{"formula": "the reaction CH3C(O)CHCHC(CC)CC* → CH2C(O)CHCHC(CC)CC* + H* on Ru(10-11)", "xc": "rev-vdW-DF2", "remark": "the barrier may be far too high, as the path may not begin at the reactant's lowest pose", "transition-state C–H bond length for the bond being broken [Å]": 1.41, "imaginary frequency of the transition state (magnitude, rigid slab) [1/cm]": 792, "net charge on the adsorbate at the saddle point (Bader partitioning) [e]": -2.12, "ZPE(TS) − ZPE(reactant state) [eV]": -0.15}